First-principles data

EuCuSb (#194) by r²SCAN => mean atomic volume 24.6 Å³ per atom
Ag2S3 (Fdd2) by r2SCAN+rVV10 => mean atomic volume 22.3 Å³ per atom